full-Heusler MnCo2Ge | DFT (PBEsol) | atomic volume: 11.3 Å^3/atom
SrSnN2 (I-42d) | hybrid DFT (HSE06) | atomic volume: 17.0 Å^3/atom
ordered Ta0.5Nb0.5MoC (P3m1, no. 156) | DFT (PBEsol) | atomic volume: 13.0 Å^3/atom
Y6PdPtZn4 (Pmmm, no. 47), superlattice with 1/1 periodicity | DFT (r2SCAN) | atomic volume: 22.1 Å^3/atom